TiSi₃O₈ in C2/m by revTPSS => hole mass (harmonic mean over directions) 1.418 m_e
SnSiGe₂ in Cm by hybrid DFT (HSE06) => theoretical smallest direct gap 0.225 eV